Compound & Symmetry & System & Functional & Result & measured \\
\hline
barium oxide (Ba4O3) & R-3m, no. 166 & - & rev-vdW-DF2 & net magnetization 0.00 Bohr magnetons per atom & - \\
Li12Cu5MgAl15Se7S25 & P1, no. 1 & - & r2SCAN & mass per unit volume 2.78 g/cc; decomposition energy ΔEd (compound minus competing phases) 30 meV per atom; atomisation energy per atom 4.11 eV atom⁻¹ & - \\
Cs7SbTe2 & Cmc21 & - & r2SCAN+rVV10 & cell volume per atom 55.0 A^3/atom & - \\
potassium indium hydride (KInH4) & Pnma, no. 62 & point defect V_In^{×}, under indium-rich conditions & r2SCAN & defect formation energy 1.29 eV & - \\
Hf2Ni & I4/mcm & - & r2SCAN & incompressibility 139 GPa & - \\
BeSi4O9 & C2 & - & HSEsol & cell volume per atom 11.8 A^3/atom & - \\
cubic perovskite barium zirconate & - & - & r2SCAN & high-frequency dielectric constant ε∞ (r2SCAN) 4.48 & electronic permittivity = 4 \\
MgIn4ON4 & Pmn21, no. 31 & - & the study of doping limits (r2SCAN+rVV10, against HSE06's band edges) & p-type dopability limit above the valence band edge 0.42 eV; n-type doping limit (E_CBM − EF) -2.02 eV & - \\
calcium lanthanum aluminum oxide (CaLaAlO4) & I4mm, no. 107 & - & r2SCAN for the defects, against the other code's G0W0 band edges & p-type doping limit above the G0W0 VBM 1.83 eV; E_CBM(G0W0) − EF at the n-type doping limit 0.45 eV & - \\
Cs8HfMo6O24 & C2/m & - & r2SCAN & cell volume per atom 20.5 A^3/atom & - \\
MgAgAs-type ScAuSn & - & - & r2SCAN & net magnetization 0.00 Bohr magnetons per atom & - \\
chromium vanadium oxide (CrVO3) & R3c, no. 161 & - & HSE06 & cell volume per atom 9.8 A^3/atom & - \\
strontium cadmium tin oxide (Sr11CdSn12O24) & Amm2, no. 38 & - & HSE06+D3 & cell volume per atom 19.7 A^3/atom & - \\
orthorhombic chrome carbide & - & - & r2SCAN & formation energy from the elements 0.00 eV atom⁻¹ & formation enthalpy = -87.8 kJ/mol, or -0.182 eV/atom (orthorhombic, 298 K) \\
ε-Hf3N2 & - & (01-12) surface plane & r2SCAN & surface formation energy 2.47 J/m2 & - \\
PaCo3 intermetallic & P63/mmc, no. 194 & - & r2SCAN & mass per unit volume 12.37 g/cc; decomposition energy ΔEd (compound minus competing phases) 42 meV per atom; atomisation energy per atom 5.27 eV atom⁻¹; electronic DOS g(EF) 0.56 per eV per atom & - \\